According to HSEsol, the (110) surface of RhNi3Al4 (P4/mmm) (4.1 Å film) has a calculated energy band gap of 0.00 eV.

According to HSE06, the (10-10) face of trigonal PtPdSb2 (P-3m1, No. 164) (10.7 Å slab) has a calculated energy band gap of 0.00 eV.

At the OFR2 level, the (100) face of monoclinic In3Ni7 (C2/m, No. 12) (6.5 Å slab) shows a calculated energy band gap of 0.00 eV.

According to r²SCAN+rVV10, the (0001) surface of TiCo3 (P63/mmc) (10.3 Å film) (remark: doubtful) has a calculated energy band gap of 0.00 eV.

At the HSE06 level, the (110) face of tetragonal PtFeTi2Sb2 (I-42d, No. 122) (8.5 Å slab) shows a calculated energy band gap of 0.76 eV.

According to LDA, a 2D form of trigonal Sn2TeS6 (P-31m, No. 162) (4-layer stack) has a calculated energy band gap of 1.00 eV.

At the HSE06 level, the (11-20) face of trigonal AlGa3P2Sb2 (P3m1, No. 156) (10.2 Å slab) shows a calculated energy band gap of 1.43 eV.

At the HSE06 level, a 2D form of orthorhombic MoO2Cl2 (molybdenum dichloride dioxide) (Pmc21, No. 26) (1-layer-thick film) shows a calculated energy band gap of 3.33 eV.

According to HSE06+D3, a 2D form of rhombohedral TaS2H (R3m, No. 160) (4-layer stack) has a calculated energy band gap of 2.85 eV.

At the HISS level, the (100) face of orthorhombic AlGaMn4 (Cmmm, No. 65) (3.9 Å slab) shows a calculated energy band gap of 0.00 eV.

According to HSE06, the (100) surface of YTaO4 (Pmn21) (7.1 Å film) has a calculated energy band gap of 4.82 eV. Experiment gives bulk YTaO4 (phase not stated) an optical gap of 5.0 eV (luminescence excitation spectrum).

At the r²SCAN+D3(BJ)+SOC level, the (001) surface of Y4Ga2N (I4/mmm) (22.3 Å film) shows a calculated energy band gap of 0.00 eV.

According to HSE03, orthorhombic NaSi6 (Cmcm, No. 63) has a calculated energy band gap of 0.00 eV.

According to r2SCAN, the (110) face of tetragonal AlPt2Mg (P4/mmm, No. 123) (6.1 Å slab) has a calculated energy band gap of 0.00 eV.

At the MS-B86bl level, InAt3 (C2/m) shows a calculated energy band gap of 1.25 eV.

At the HSE06 level, the (010) face of orthorhombic MoNb11 (Cmmm, No. 65) (13.8 Å slab) shows a calculated energy band gap of 0.00 eV.

At the HSE06 level, the (110) face of tetragonal Pd2Sc3Mg (P4/mmm, No. 123) (4.7 Å slab) shows a calculated energy band gap of 0.00 eV.

According to HSE06, the (001) face of orthorhombic MgCaS2 (Cmcm, No. 63) (16.4 Å slab) has a calculated energy band gap of 4.11 eV.

At the HSEsol level, hexagonal Zr2Si (dizirconium silicide) (P-62m, No. 189) shows a calculated energy band gap of 0.00 eV. In the lab, Zr2Si (tetragonal, I4/mcm) shows a band gap of 0 eV (metallic, no gap).

According to HSE06, the (101) face of tetragonal Al5CuNi4 (P4/mmm, No. 123) (8.5 Å slab) has a calculated energy band gap of 0.00 eV.

At the mBEEF level, tetragonal HfSc2P2 (P4/mbm, No. 127) shows a calculated energy band gap of 0.00 eV.

According to PBEsol, the (110) face of tetragonal ZnAuTi4 (P4/mmm, No. 123) (8.5 Å slab) has a calculated energy band gap of 0.00 eV.

At the LDA level, monoclinic Ga2Ge2O7 (P21/c, No. 14) shows a calculated energy band gap of 2.58 eV.

According to HISS, the (11-20) surface of Hf4GeC2Bi (P-6m2) (8.3 Å film) has a calculated energy band gap of 0.00 eV.

According to OFR2, Cu4GaTe5 (R3m) has a calculated energy band gap of 0.00 eV.

According to HSEsol, wurtzite magnesium sulfide (P63mc, No. 186) has a calculated energy band gap of 4.38 eV.

At the r²SCAN+SOC level, the (110) face of cubic YB6 (yttrium hexaboride) (Pm-3m, No. 221) (14.4 Å slab) shows a calculated energy band gap of 0.00 eV.

At the mBEEF level, a slab cut parallel to the (10-10) plane of Pt (platinum) (ca. 10 Å thick, outermost platinum exchanged for iridium) shows a calculated energy band gap of 0.00 eV.

At the vdW-DF2 level, the (110) face of tetragonal PdCo4Sc5 (P4/mmm, No. 123) (8.7 Å slab) shows a calculated energy band gap of 0.00 eV.

At the GLLB-SC level, monoclinic Cd6TeS4Se (Cm, No. 8) shows a calculated energy band gap of 1.25 eV.

At the HISS level, the (11-20) face of hexagonal Cu2Nb (P6/mmm, No. 191) (10.6 Å slab) shows a calculated energy band gap of 0.00 eV.

At the PBEsol+D3 level, the (010) face of orthorhombic Cd2MgSSe2 (Cmc21, No. 36) (3.6 Å slab) shows a calculated energy band gap of 2.27 eV.